First-principles data

compound & space group & system & method & remark & result \\
\hline
rock-salt MgO & - & N-for-O substitution next to a F-for-O substitution, global-minimum configuration found for each charge state & HSE06 & not checked against measurements & formation energy relative to the unstrained crystal at -1.5% hydrostatic volume strain, defect charge 0 84 meV; formation energy relative to the unstrained crystal at +1.5% hydrostatic volume strain, defect charge 0 -84 meV; ΔEf at -2% biaxial strain in the (001) plane, lowest-energy defect orientation, q = 0 137 meV; ΔEf at +2% biaxial strain in the (001) plane, lowest-energy defect orientation, q = 0 -161 meV; formation energy at -1% strain under [110] uniaxial stress relative to the unstrained crystal, charge state 0, energetically most favourable orientation 32 meV; formation energy at +1% strain under [110] uniaxial stress relative to the unstrained crystal, charge state 0, energetically most favourable orientation -38 meV \\
amorphous 1:1:2 indium-gallium-zinc oxide & - & O atom (bonded to 4 Zn; 3.34 Å from the defect) at an O vacancy (charge 0; the missing O was bonded to 2 In and 2 Zn; nearest metals Zn at 1.7 Å, In at 1.8 Å, In at 2.5 Å, Zn at 2.6 Å and Zn at 3.5 Å) & HSE06 on r²SCAN geometries & such values missed their lab check; a learned potential made the glass & ¹⁷O QCC (C_Q) 1.56 MHz \\
first intermediate in the aqueous cleavage of the Si-O bond of Si(OSiH3)2(CH3)-OSiH3 (a cluster model of a low-k organosilicate) by HF with H3PO4 & - & 3 further explicit waters, etchant at 1 mol/L, its parts already together, associative path; at this point: adduct & B3LYP-D4/C-PCM & - & Si–O_LG distance (LG: leaving group) 1.789 angstrom; internuclear separation R(Si–F) of the new bond 1.830 angstrom; ∠(new ligand–central atom–leaving group) 175 degrees \\
unsupported 6-cation-layer Hf₀.₅Zr₀.₅O₂ (100) slab cleaved from the monoclinic P21/c phase & - & Hf and Zr alternating plane by plane, 2 surface O swapped for 2 F apiece on each side of a cell of area 27 Å² & PBEsol on r²SCAN+rVV10 geometries & not checked against measurements & surface energy γ (mean of both faces, relative to the crystal and free HF and H2O at 0 K) -0.76 J m⁻²; formation energy relative to bulk monoclinic P21/c and gas-phase HF and H₂O at 0 K -216.7 meV per cation; total-energy change per oxygen atom of the bare film replaced by 2 F, with uptake of HF and release of H₂O (exothermic if negative) -2.103 eV; unsigned vacuum potential jump ΔV_vac between opposite faces 0.00 eV \\
C & Fd-3m, #227 & interstitial H next to a native C interstitial, charge 0, spin 1/2, about Cs symmetry, nucleus: C with 4 C at 1.49 to 1.56 Å, 2.21 Å from the atom with the most spin, mean of 2 alike & r²SCAN on HSE06 geometries & - & N↑ − N↓ in the atom's Voronoi cell 0.029 electrons \\
amorphous SiO2 with 4.1 OH per nm² & - & inhibitor layer of hexanethiol (bound by HexSH + OH* → C6H13S* + H2O), 1.45 nm² cell & rev-vdW-DF2//r²SCAN+rVV10 & r2SCAN+rVV10 missed its lab check on layers' densities and losses; one patch of a glass that a learned potential made; the full layer is unfavourable at 200 °C and 100 Pa; the slab has a lower form; this layer may not form & saturation coverage, until sites run out or further molecules gain over 0.7 eV less than the first 3.4 molecules per nm² \\
monoclinic (P21/c) ZrO2 with Ba on 6.25% of the cation sites and compensating vacancies on 3.12% of the O sites & - & stress-free, one quasi-random Zr30Ba2O62 cell & HSE06 & not checked against measurements & average high-frequency dielectric constant ε∞ 4.47 \\
the aqueous oxidation of the Si-H bond of SiH(SiH3)2-H (a cluster model of silicon) by H2O2 with NH3 & - & 3 further explicit waters, etchant at 1 mol/L, its parts already together, multistep oxidation & PBE0-D3(BJ)/SMD//B3LYP-D4 & this method missed its lab check; the change with temperature is unreliable & log10(k_Eyring/s⁻¹) per bond at 80 °C with 1 mol/L pre-associated etchant -2.8 \\